Simulation summary

At the r²SCAN molecular dynamics level, the recoil ejection of HfCl from the surface of aminated monoclinic HfO2(001), with 3.8 bridging NH2 and 3.8 bridging OH per nm², then modified (NH2 replaced by Cl: 0.9 per nm²) (kick along the outward normal to the group HfCl as a whole, which has 5 Hf-O bonds to the surface and whose Hf lies 2.54 Å below the highest atom, 1.06 nm² cell at 0 K, one trajectory after a recoil of 17.14 eV, the departing fragment being the kicked atoms with any ligands that hung on them, less any that have broken away) (remark: may be off, as the trajectory didn't conserve energy well) shows a magnetic moment within the departing fragment's atomic spheres at 281.8 fs of 0.00 μB, a magnetic moment within the departing fragment's atomic spheres at 314.8 fs of 0.00 μB and a magnetic moment within the departing fragment's atomic spheres at 347.8 fs of 0.00 μB.